Calculated properties

Formula, System, Theory, Remark, ¹⁷O quadrupole coupling constant (C_Q) [MHz]
amorphous InGaZnO4 generated with a cooling rate of 270 K/ps, "O atom (bonded to 2 In, 1 Ga and 1 Zn at 1.84 to 2.30 Å), defect-free, melt-quenched sample 2", LAK on r2SCAN geometries, such values missed their lab check; a learned potential made the glass, -2.94